RhH* + * → Rh* + H* on Rh(111), with * a surface site was studied in harmonic transition-state theory on optB88-vdW//rev-vdW-DF2 (remark: the same calculation in rev-vdW-DF2 missed its lab check on barriers), where its log₁₀ of the forward rate constant k_f (s⁻¹) at 200 °C equals 10.5, its log₁₀ of the forward rate constant k_f (s⁻¹) at 300 °C equals 10.9, its log₁₀ of the forward rate constant k_f (s⁻¹) at 400 °C equals 11.2 and its log₁₀(k_−1/s⁻¹), reverse step, per site with θ = 1 for each reacting adsorbate, T = 300 °C equals 11.7.
Within harmonic transition-state theory on RPBE//rev-vdW-DF2, dissociation of adsorbed Mo(cyclo[CCHCHCHCH])(CH2CHCH2)(CO)2 into Mo(CH2CHCH2)(CO)2* and cyclo[CCHCHCHCH]* on Mo(110) is found to have a log₁₀ of the forward rate constant k_f (s⁻¹) at 200 °C of 8.8, a log₁₀ of the forward rate constant k_f (s⁻¹) at 300 °C of 9.5, a log₁₀ of the forward rate constant k_f (s⁻¹) at 400 °C of 10.0 and a log₁₀(k_−1/s⁻¹), reverse step, per site with θ = 1 for each reacting adsorbate, T = 300 °C of 9.1.